According to r2SCAN+rVV10, triclinic Cs3O4 (P-1) (remark: the magnetic order is undecided) has a net moment of 0.1 μB per atom.

At the r2SCAN+rVV10 level, monoclinic AuV2S4 (gold vanadium sulfide) (Cm) shows a net moment of 0.0 μB per atom.

At the r2SCAN+rVV10 level, hexagonal intermetallic BaPt (P63/mmc) shows a net moment of 0.0 μB per atom.

At the r2SCAN+rVV10 level, orthorhombic BaErAgSe3 (barium erbium silver selenide) (Cmcm) (remark: 4f moments left out) shows a net moment of 0.0 μB per atom.

At the r2SCAN+rVV10 level, triclinic intermetallic Pd4Ag7Au (P1) shows a net moment of 0.0 μB per atom.

According to DFT-r2SCAN, hexagonal V2AlB6 (vanadium aluminum boride) (P6/mmm) has a net moment of 0.0 μB per atom.

At the DFT-r2SCAN level, tetragonal La5IrSe4 (lanthanum iridium selenide) (I4/m) shows a net moment of 0.0 μB per atom.

At the DFT-r2SCAN level, tetragonal AgCd2AlO4 (silver cadmium aluminum oxide) (I-42m) shows a net moment of 0.0 μB per atom.

According to DFT-r2SCAN, double perovskite OsZnBa2O6 has a net moment of 0.2 μB per atom.

According to DFT-r2SCAN, Cu2MoO4 (P-1) has a net moment of 0.0 μB per atom.

At the DFT-r2SCAN level, rhombohedral intermetallic Ni2Cu3Ga8 (R-3m) shows a net moment of 0.0 μB per atom.

At the r2SCAN+D4 level, tetragonal ScAsTe (P4/nmm) shows a net moment of 0.0 μB per atom.

At the DFT-r2SCAN level, tetragonal Sr3Ru4O12 (strontium ruthenium oxide) (I4/mmm) shows a net moment of 0.5 μB per atom.

At the r2SCAN+rVV10 level, tetragonal Cd4ZnTe5 (cadmium zinc telluride) (I-4m2) shows a net moment of 0.0 μB per atom.

According to DFT-r2SCAN, Na3BiNi2O6 (C2/m) has a net moment of 0.0 μB per atom.

According to r2SCAN+rVV10, monoclinic CrCuAs2S6 (C2/c) (remark: the magnetic order is undecided) has a net moment of 0.3 μB per atom.

At the DFT-r2SCAN level, anti-bixbyite Mg3N2 shows a net moment of 0.0 μB per atom.

According to DFT-r2SCAN, monoclinic ThTa2O7 (thorium tantalum oxide) (C2/m) has a net moment of 0.0 μB per atom.

According to DFT-r2SCAN, rhombohedral Zr4O (zirconium oxide) (R-3) has a net moment of 0.0 μB per atom.

At the r2SCANh level, orthorhombic SrInP (strontium indium phosphide) (Pnma) shows a net moment of 0.0 μB per atom.

At the r2SCAN+rVV10 level, Zn(BF4)F (C2/c) shows a net moment of 0.0 μB per atom.

At the DFT-r2SCAN level, orthorhombic WGe2 (tungsten germanide) (Pnma) shows a net moment of 0.0 μB per atom.

According to DFT-r2SCAN, triclinic Zn8Cd7MgSe8S8 (P1) has a net moment of 0.0 μB per atom.

According to DFT-r2SCAN, cubic SrAg26F27 (strontium silver fluoride) (Fm-3m) has a net moment of 0.0 μB per atom.

According to DFT-r2SCAN, cubic ZrHfSrBaO6 (F-43m) has a net moment of 0.0 μB per atom.

At the r2SCAN+rVV10 level, monoclinic CrCuP2Se6 (P21/c) (remark: the magnetic order is undecided) shows a net moment of 0.3 μB per atom.

According to DFT-r2SCAN, Ti16C5N3 (R-3m) (remark: the magnetic order is undecided) has a net moment of 0.0 μB per atom.

According to r2SCAN+rVV10, orthorhombic K2AgVS4 (potassium silver vanadium sulfide) (Fddd) has a net moment of 0.0 μB per atom.

At the r2SCAN+rVV10 level, monoclinic C2F6 (C2/m) shows a net moment of 0.0 μB per atom.

According to r2SCAN+rVV10, cubic MgZn3S4 (magnesium zinc sulfide) (P-43m) has a net moment of 0.0 μB per atom.

At the r2SCANh level, Y17GaIr6O36 (P1) shows a net moment of 0.0 μB per atom.

According to DFT-r2SCAN, SnV6O12 (R-3) (remark: the magnetic order is undecided) has a net moment of 0.5 μB per atom.